At the DFT-r2SCAN level, NbMo3 [#65] (+2% uniaxial strain along [010]) shows a density of states within about 0.2 eV of the Fermi level of 0.478 states/eV per atom, a mean Fermi velocity of 7.421 10⁵ m/s, an energy relative to the unstrained cell of 4.750 meV/atom and a uniaxial stress, positive in tension of 4.877 GPa.
According to SCAN, cubic BaTiO3 (+1.2% biaxial strain in the (001) plane) has an energy relative to the unstrained cell of 3.812 meV/atom and a mean in-plane stress, positive in tension of 4.037 GPa.